According to vdW-DF2, Sr2In (P31m) has an electronic density of states near the Fermi level (within about 0.4 eV) of 0.926 states/eV per atom.
At the LDA level, neutral niobium on the zirconium site (Nb$_{Zr}$) in a sheet of HfZrNbS$_{6}$ (36-atom cell) shows an electronic density of states near the Fermi level (within about 0.4 eV) of 0.380 states/eV per atom.
According to r2SCAN, a neutral calcium vacancy (V$_{Ca}$) in CaCuPtGe$_{2}$ (I$\bar{4}$m2) (25-atom cell) has an electronic density of states near the Fermi level (within about 0.4 eV) of 0.435 states/eV per atom.
According to MGGAC, a hafnium dopant on a barium site (Hf$_{Ba}$) in BaLaTi$_{2}$O$_{5}$ (P4/mmm) (1 in 4) has an electronic density of states near the Fermi level (within about 0.4 eV) of 0.480 states/eV per atom.
According to PBEsol, a titanium dopant on a tantalum site (Ti$_{Ta}$) (next to 5 Si, 2 Ta and 8 V) in Ta$_{3}$NbV$_{6}$Si$_{6}$ (Amm2) (1 in 6) has an electronic density of states near the Fermi level (within about 0.4 eV) of 0.675 states/eV per atom.
According to GFN1-xTB (tight binding), a free-standing 2D crystal of NbMo$_{3}$S$_{8}$ has an electronic density of states near the Fermi level (within about 0.4 eV) of 0.530 states/eV per atom.
At the r2SCAN level, Cd substituting for Ag (site 2 of 2) in AuAg2GeSe4 (I-4) (1 in 8) shows an electronic density of states near the Fermi level (within about 0.4 eV) of 0.455 states/eV per atom.
According to SCAN+rVV10, BaAg$_{2}$AlSe$_{4}$ (I222) has an electronic density of states near the Fermi level (within about 0.4 eV) of 0.304 states/eV per atom.
At the LDA level, a neutral rhenium vacancy (V$_{Re}$) (site 3 of 4) in Sc$_{3}$URe$_{8}$ (P3m1) (36-atom cell) shows an electronic density of states near the Fermi level (within about 0.4 eV) of 1.192 states/eV per atom, a spin polarization near E$_{F}$ of 7.86 %, a total magnetic moment per cell of 2.182 Bohr magnetons and a largest on-site spin moment of 0.572 Bohr magnetons.
According to PBEsol, a neutral barium vacancy (V$_{Ba}$) in BaPdSb$_{2}$ (P2$_{1}$/m) (32-atom cell) has an electronic density of states near the Fermi level (within about 0.4 eV) of 0.405 states/eV per atom.
According to HSE06, a carbon dopant on a nitrogen site (C$_{N}$) in Hf$_{2}$GeN (P6$_{3}$/mmc) (1 in 8) has an electronic density of states near the Fermi level (within about 0.4 eV) of 0.301 states/eV per atom.
According to mBEEF, Au$_{4}$Al$_{3}$ (Fmmm) has an electronic density of states near the Fermi level (within about 0.4 eV) of 0.180 states/eV per atom.
According to r2SCAN, AuSnBi (R3) has an electronic density of states near the Fermi level (within about 0.4 eV) of 0.453 states/eV per atom.
According to PBEsol, WMo$_{2}$Al (Fm$\bar{3}$m) has an electronic density of states near the Fermi level (within about 0.4 eV) of 0.844 states/eV per atom.
According to PBEsol, neutral interstitial oxygen (O$_{i}$) in MoMnIr$_{2}$ (P4/mmm) (32-atom cell) has an electronic density of states near the Fermi level (within about 0.4 eV) of 0.695 states/eV per atom, a spin polarization near E$_{F}$ of -5.42 % and a total magnetic moment per cell of 8.287 Bohr magnetons.
At the r2SCAN+rVV10 level, a gallium dopant on a platinum site (Ga$_{Pt}$) in L12 Pt$_{3}$Ag (16.7% Ga) shows an electronic density of states near the Fermi level (within about 0.4 eV) of 0.524 states/eV per atom.